Calculated properties

K$_2$TaNbSe$_6$ (P4/mmm); WC; density of states within about 0.2 eV of the Fermi energy 0.443 states/eV per atom
Sc2V2NiCu (P4/mmm); DFT-PBEsol; density of states within about 0.2 eV of the Fermi energy 0.918 states/eV per atom